Simulation summary

According to r2SCAN meta-GGA, the (001) surface of Mg5Cd2Ga in I4/mcm has a surface energy of 0.7 J/m^2.

According to r2SCAN meta-GGA, orthorhombic Sc₂InSe₄ in Cmcm has a volume per atom of 24 Å³/atom.